OH-terminated m-ZrO$_2$(001) (7.5 bridging OH nm⁻²), Al atom (in C4H10AlO; bonded to O and C, and to 3 O of the surface) of the adsorbed product of the step O-H* + AlMe2(OiPr) → O-AlMe(OiPr)* + CH4, surface coverage 0.93 nm⁻² by HSE06 ΔSCF on r²SCAN+rVV10 geometries (remark: not checked against measurements; the product may have lower forms) => ΔBE(Al 2p3/2) vs. Al bonded to O and 2 C in AlMe2(OiPr) gas -1.11 eV
bare AlN(10-10), surface Al atom (bonded to 3 N, and to O of the adsorbate; level with the adsorbate-free surface's top heavy atom; Al-N 1.78 to 1.87 Å, Al-adsorbate O 1.97 Å) beside intact adsorbed CoCp(CO)2, coverage 1.08 per nm² by r²SCAN ΔSCF on r²SCAN+rVV10 geometries (remark: its lab check passed, but had no case like this) => ΔBE(Al 2p3/2) vs. the substrate peak 0.57 eV, initial-state term of ΔE$_B$(Al 2p3/2) relative to the substrate line 0.42 eV, final-state relaxation term in BE(Al 2p3/2) − BE(substrate Al 2p3/2) 0.15 eV
bare α-Al2O3(0001), surface Al atom (bonded to 3 O, and to F of the adsorbate; 0.3 Å above the adsorbate-free surface's top heavy atom; one of 3 alike) beside intact adsorbed TaF5, coverage 0.73 per nm² by r²SCAN ΔSCF on r²SCAN+rVV10 geometries (remark: its lab check passed, but had no case like this) => ΔBE(Al 2p3/2) vs. the substrate peak 0.60 eV, initial-state term of ΔE$_B$(Al 2p3/2) relative to the substrate line 0.11 eV, final-state relaxation term in BE(Al 2p3/2) − BE(substrate Al 2p3/2) 0.49 eV
hydroxylated (0001) slab of hexagonal La$_2$O$_3$ (OH coverage: 10.0 nm⁻²), Al atom (in C4H10Al; bonded to 2 C, and to 2 O of the surface) of the adsorbed product of the step O-H* + AlEt3 → O-AlEt2* + C2H6, surface coverage 0.83 nm⁻² by HSE06 ΔSCF on r²SCAN+rVV10 geometries (remark: not checked against measurements; one of several forms of this termination; the surface is metastable, as it has a lower form; the product may have lower forms; a little less sure, as it converged slowly) => Al 2p3/2 core-electron binding energy shift (ΔCEBE) from Al attached to 3 C in gaseous Al(C2H5)3 -2.67 eV
bare (10$\bar{1}$0) facet of hexagonal wurtzite ZnO, Al atom (in CH3Al; bonded to C, and to 3 O of the surface) of the adsorbed product of the step AlMe2* → AlMe* + Me* (earlier: AlMe3 monomer dissociates at its bond to Me), surface coverage 0.75 nm⁻² by HSE06 ΔSCF on r²SCAN+rVV10 geometries (remark: not checked against measurements; the product may have lower forms) => E$_B$(Al 2p3/2) − E$_B$(Al 2p3/2, Al bonded to 3 C in gaseous AlMe3) -1.00 eV
α-cristobalite SiO2(101) with 4.9 single silanols per nm², Al atom (in C2H6Al; bonded to H and C, and to 2 O of the surface) of the adsorbed product of the step O-AlEt2* → O-AlHEt* + CH2=CH2 (earlier: AlEt3 monomer binds at O-H and loses Et as C2H6), coverage 0.61 per nm² by HSE06 ΔSCF on r²SCAN+rVV10 geometries (remark: not checked against measurements; the product may have lower forms) => Al 2p3/2 core-electron binding energy shift (ΔCEBE) from Al attached to 3 C in gaseous Al(C2H5)3 0.29 eV
clean Co(0001) surface, Al atom (bonded to 4 Co of the surface) of the adsorbed product of the step AlMe* → Al* + Me* (earlier: AlMe3 monomer dissociates at its bond to Me, then the fragment gives Me to the face), surface coverage 1.19 nm⁻² by r²SCAN ΔSCF on r²SCAN+rVV10 geometries (remark: not checked against measurements; the product may have lower forms) => core-level Al 2p3/2 binding-energy shift (relative to Al bonded to 3 C in gaseous AlMe3, after adding the adsorbate-free surface's work function) -2.20 eV, initial-state part of the Al 2p3/2 shift (relative to Al bonded to 3 C in gaseous AlMe3, after adding the adsorbate-free surface's work function) 2.03 eV, final-state (screening) part of the Al 2p3/2 shift (relative to Al bonded to 3 C in gaseous AlMe3, after adding the adsorbate-free surface's work function) -4.23 eV